Simulation summary

Q: What does PBE give for Au2In [Amm2] (+3% biaxial strain in the (001) plane, other dimensions held)?
A: The average nearest-neighbor distance ⟨d_NN⟩ is 2.941 Å, the minimum distance from Au to its nearest neighbors is 2.919 Å and the longest Au–neighbour distance in the first coordination sphere is 3.475 Å.

Task: estimate the PBE result for ZrN (zirconium nitride) [P63/mmc, #194] (+2.25% biaxial strain in the (10-10) plane).
Answer: wavenumber of the lowest-lying optical phonon at the Brillouin zone centre (negative if imaginary) 150.7 cm⁻¹

Task: estimate the PBE+U result for Eu2Co4Si3Ge [P4mm].
Answer: formation energy per atom -0.54 eV per atom

Task: estimate the r²SCAN result for L12 AuAg3 [Pm-3m, #221].
Answer: mean density of states in a window of roughly ±0.2 eV centred on E_F 0.258 states/eV per atom

Q: What does LDA give for Al5GaN6 [P31m, #157]?
A: The effective mass of electrons is 0.32 m₀.

Q: What does PBE give for cubic strontium stannate?
A: The Hill shear modulus is 87.69 GPa, the Young's modulus E in the Hill approximation is 218.1 GPa, the second-order elastic constant C11 is 275.1 GPa, the second-order elastic constant C12 is 75.08 GPa and the second-order elastic constant C44 is 80.31 GPa.

Q: What does PW91 give for ZrSiO4 [Cmmm]?
A: The effective mass of electrons is 0.59 m₀.

Task: estimate the SevenNet-0 (machine-learned potential) result for Cs2FeCdC6N6 [Fm-3m, #225] (+1.2% biaxial strain in the (001) plane).
Answer: E(ε) − E(0) 1.041 meV per atom and mean in-plane normal stress in the tension-positive convention 0.698 GPa

Q: What does PBEsol give for Sc2In [P63/mmc, #194] (-3.6% biaxial strain in the (10-10) plane)?
A: The volume per atom is 21.3 Å^3/atom.

Task: estimate the rigid-ion Morse (force field) result for alpha-quartz silica (+2% uniaxial strain along [1-100]).
Answer: E(ε) − E(0) 1.184 meV per atom and tension-positive uniaxial stress 1.502 GPa

Task: estimate the r²SCAN result for BaO [P4/nmm] (on the lattice of PbO).
Answer: theoretical energy band gap 2.83 eV
In experiments on unstrained BaO (rocksalt, Fm-3m), the band gap is 4.0 eV.

Task: estimate the PBE0@PBE result for SnGeO4 [Cmmm] (+1.5% shear strain between [010] and [001]).
Answer: theoretical energy band gap 3.07 eV